Calculated properties

crystal  case  method  remark  Φ$_{coated}$ − Φ$_{uncoated}$ [eV]
bare ZrN(100)  ordered monolayer of the carboxylic acid C19H38O2 (R-COOH → RCOO* + ½ H2, R = octadecyl), 3.82 molecules per nm², 2 per cell  rev-vdW-DF2  this kind of calculation missed its lab check; such changes were mostly too negative  0.14